SiO₂(101) (α-cristobalite, single SiOH: 4.9 nm⁻²), C atom (in C10H28GeO2SbSi2; bonded to 3 H and C; one of 2 alike) of the adsorbed product of the step O-Ge(OEt)3* + Sb(SiMe3)3 → O-Ge(OEt)2(Sb(SiMe3)2)* + SiMe3(OEt) (earlier: Ge(OEt)4 binds at O-H and loses OEt as EtOH), coverage 0.61 per nm² by HSE06 ΔSCF on r2SCAN+rVV10 geometries (remark: not checked against measurements; the product may have lower forms; less sure, as electrons probably drifted into a level that the hole pulls down) → core-level C 1s binding-energy shift (relative to C bonded to 3 H and C in gaseous Ge(OEt)4) -0.13 eV
bare (001) surface of monoclinic HfO₂, C atom (in C10H30N5Ta; bonded to 3 H and N; one of 10 alike) of reacted Ta(NMe2)5 (split into C8H24N4Ta (on Hf and O) and C2H6N (on Hf)), coverage 0.95 per nm² by r2SCAN ΔSCF on r2SCAN+rVV10 geometries (remark: not checked against measurements; the surface is metastable, as it has a lower form; includes a rearrangement of the slab; other products may be lower) → core-level C 1s binding-energy shift (relative to C bonded to 3 H and N in gaseous Ta(NMe2)5) -0.08 eV, initial-state part of the C 1s shift (relative to C bonded to 3 H and N in gaseous Ta(NMe2)5) 1.19 eV, final-state (screening) part of the C 1s shift (relative to C bonded to 3 H and N in gaseous Ta(NMe2)5) -1.27 eV